{"compound": "monoclinic As2Se3", "space_group": "P21/c", "system": "interstitial P", "method": "r2SCAN+rVV10 with HSE06 band edges", "remark": "a lower state may be missing; a charge may not be stable", "ZPL (e⁻ capture at q = 0) [eV]": 1.14}
{"compound": "clean Mo(110) vs. amorphous Ta2O5 with 4.7 OH/nm²", "system": "initial uptake of MoCl5 after the inhibitor 3-hexyne (100 Pa; a full layer wherever it stays), precursor pressure at the surface 10 Pa", "method": "transition-state theory on rev-vdW-DF2//r2SCAN+rVV10 (no better than guessing on published processes)", "remark": "this method missed its lab check on sticking probabilities; first steps on ideal surfaces, not a film's selectivity; one patch of a glass that a learned potential made; the limits are for a further step that takes 1 s or no time; the slab has a lower form; this approach missed its lab check on selectivity; uptake on Mo(110) is rough; uptake on Ta2O5 may be too high", "lower bound on log10(r_uptake on Mo(110) / r_uptake on Ta2O5) at 250 °C": -3.0, "lower bound on log10(r_uptake on Mo(110) / r_uptake on Ta2O5) at 400 °C": -6.3, "lower bound on log10(r_uptake on Mo(110) / r_uptake on Ta2O5) at 550 °C": -8.5, "upper bound for the uptake rate on Mo(110) relative to that on Ta2O5, as log10, at 250 °C": -0.1, "upper bound for the uptake rate on Mo(110) relative to that on Ta2O5, as log10, at 400 °C": -0.8, "upper bound for the uptake rate on Mo(110) relative to that on Ta2O5, as log10, at 550 °C": -1.4}
{"compound": "a-Si3N4 surface bearing 4.3 NH2 groups and 4.3 NH groups per nm²", "system": "reaction [C2F3O2]* + HfCp(NMe2)3 → NMe2* + [C2F3O2]Hf(C5H5)(NMe2)2 (HfCp(NMe2)3 = (cyclopentadienyl)tris(dimethylamido)hafnium) at a full inhibitor layer of CF3COOH (bound by CF3COOH + NH2* → C2O2F3* + NH3; 3.4 per nm²), simulation cell cross-section 1.16 nm²", "method": "optB88-vdW//r2SCAN+rVV10", "remark": "not checked against measurements; a higher saddle may lie on the way; its edge-sharing tetrahedra may be unusually reactive; one patch of a glass that a learned potential made; the slab has a lower form", "TS energy relative to separated reactants [eV]": 1.94, "activation energy from the adsorbed state [eV]": 3.00}
{"compound": "amorphous SiO2 with 4.1 OH/nm²", "system": "reaction O-H* + MoO2Cl2 → O-MoO2Cl* + HCl at a full inhibitor layer of (diethylamino)trimethylsilane (bound by SiMe3(NEt2) + H* → SiC3H9* + C4H11N; 2.8 per nm²), less one molecule per cell,, A = 1.45 nm², P = 10 Pa", "method": "transition-state theory on r2SCAN+rVV10", "remark": "not checked against measurements; one patch of a glass that a learned potential made; the slab has a lower form; with estimated vibrations", "400 °C desorption rate constant of the gaseous product, as log10(k/s⁻¹)": 12.0, "log10 of the reaction probability per surface collision at 400 °C": -5.9}
{"compound": "HfO2 in the monoclinic P21/c structure, cation sublattice 12.5% occupied by V and 3.12% vacant to compensate the dopant charge", "system": "no applied stress, one SQS realization with cell contents Hf27V4O64", "method": "r2SCAN+rVV10", "remark": "not checked against measurements", "E − E_Pca2_1 [meV per formula unit]": -51.0}
{"compound": "gas-phase dissociative ionization e⁻ + Si(CH2tBu)Cl3 → Si(CH2tBu)Cl2 + Cl⁺ + 2 e⁻", "method": "ωB97M-V//ωB97X-D3(BJ)", "remark": "not checked against measurements", "reaction threshold energy from thermochemistry at 0 K [eV]": 17.81}
{"compound": "CHCHCHCC(ads) on CoSi2(111) with Si termination", "method": "rev-vdW-DF2", "sum of net atomic Bader charges over the adsorbate [e]": -2.27, "adsorption-induced work function shift Δφ for a surface area of 1.12 nm² per adsorbate [eV]": -0.44, "highest harmonic wavenumber of the adsorbate [cm^-1]": 3056}
{"compound": "bare Ru(0001) surface", "system": "reaction Ru(EtCp)2 → C14H17Ru* + H* (by C-H scission; Ru(EtCp)2 = bis(ethylcyclopentadienyl)ruthenium) at a full inhibitor layer of trimethylamine (bound by NMe3 → C3H8N* + ½ H2; 3.2 per nm²), A = 1.57 nm², P = 10 Pa", "method": "transition-state theory on rev-vdW-DF2//r2SCAN+rVV10", "remark": "not checked against measurements; an unconfirmed saddle; with estimated vibrations", "Arrhenius E_a of the reaction from the adsorbed state at 250 °C [eV]": 0.97, "log10 k_fwd (k_fwd in s⁻¹, adsorbed reactant) at 250 °C": 3.5, "log10(k_rev/s⁻¹) at 250 °C": 6.8, "log10 of the reaction probability per surface collision at 250 °C": -9.3}
{"compound": "Si(110):H (one H atop each top-layer Si atom) at an added H coverage of 4.8 per nm²", "system": "reaction 1/2 H2(g) → H(surface), 1.25 nm^2 surface supercell", "method": "r2SCAN+rVV10", "remark": "this method missed its lab check on metals; a rebuilt layer, which a real surface needn't reach", "cumulative average reaction energy up to this coverage, starting from zero [eV]": 0.07, "interval-averaged reaction energy (coverage from 3.2/nm² to the current coverage) [eV]": 0.03}
{"compound": "bare W(110)", "system": "C atom (bonded to H and 2 C, and to 2 W of the surface; C-C 1.49 to 1.50 Å, C-surface W 2.23 to 2.48 Å; one of 2 alike) of intact adsorbed RuCp2, coverage 0.88 per nm²", "method": "RPBE ΔSCF on r2SCAN+rVV10 geometries", "remark": "its lab check passed, but had no case like this; partly dissociated, with a bond stretched by over 18%", "C 1s XPS peak position on a Fermi-referenced binding-energy scale calibrated with one measured line [eV]": 284.32}
{"compound": "MoO2(NH)* dissociation to MoO2* + NH* on β-Mo2N(001) (Mo/N termination)", "method": "r2SCAN+rVV10//rev-vdW-DF2", "remark": "this method puts whole depositions too far uphill", "ΔE_r (each adsorbed species calculated separately) [eV]": -0.33}
{"compound": "V8C7", "space_group": "No. 212", "method": "rev-vdW-DF2", "remark": "not checked against measurements", "enthalpy of formation [eV/atom]": -0.61}
{"compound": "In-Ga-Zn oxide (amorphous, 4:1:1 metal atomic ratio)", "system": "Zn atom (bonded to 4 O at 1.89 to 2.06 Å), melt-quench model no. 1, without defects", "method": "DFT (r2SCAN)", "remark": "such values missed their lab check; a learned potential made the glass; the sign means little, as η is near 1", "electric quadrupole interaction constant C_Q(⁶⁷Zn) [MHz]": -20.4, "EFG asymmetry parameter η": 0.99}
{"compound": "unsupported (011) nanosheet comprising 8 cationic layers of orthorhombic Pca21-HfO2", "system": "polar c axis, F⁻ adsorption on the positive face and H⁺ adsorption on the negative face, 1 of each per 37 Å² surface cell", "method": "r2SCAN+rVV10", "remark": "not checked against measurements; sensitive to the arrangement of H; the k-mesh can miss a band edge", "ionization potential (IP) on the positive-polarization side [eV]": 8.22, "ionization potential of the negatively polarized surface [eV]": 5.66, "EA (positive polar face) [eV]": 4.12, "electron affinity (EA) on the face with negative polarisation charge [eV]": 1.57, "theoretical band-gap energy (counting any surface states) [eV]": 4.09}
{"compound": "ruthenium monosilicide", "space_group": "No. 221", "system": "off-center B_Si", "method": "r2SCAN + defect scattering theory", "remark": "not checked against measurements", "specific residual resistivity (dilute limit) [μΩ cm per at.%]": 2.66}
{"compound": "low-density a-InGaZnO4 (ρ = 5.53 g/cm³)", "system": "O atom (bonded to 2 Ga and 1 Zn; 3.14 Å from the defect) at interstitial H (charge +1; as a hydroxyl; nearest metals Zn at 2.5 Å, Ga at 2.5 Å, Zn at 2.5 Å, Ga at 2.7 Å and Zn at 3.0 Å)", "method": "HSE06 on r2SCAN geometries", "remark": "such values missed their lab check; a learned potential made the glass", "¹⁷O quadrupolar coupling constant C_Q [MHz]": 5.56}